First-principles data

With ωB97M-V//r2SCAN+rVV10, we obtain for the etch step (*O)SiF3 + HF(g) + NH3(g) → *OH + NH3(g) + SiF4(g) (HF breaking the last Si-O back bond, with NH3 as the proton's relay; once the site has reacted with 2 HF) on a-SiO2 with 4.1 OH/nm² (initial Si site coordination: 3 F at 1.56/1.57/1.57 Å + 1 O at 1.60 Å, A_cell = 1.45 nm²) (remark: not checked against measurements; one patch of a glass that a learned potential made; one site of one small amorphous model; the surface is metastable, as it has a lower form) an E_ads of both molecules together before reaction (negative if bound) of -1.23 eV, an overall reaction energy, separated reactants to separated products of -0.16 eV, a ΔE from separated reactants to adsorbed products, prior to desorption of -1.04 eV and an E_des of both gaseous products of 0.87 eV.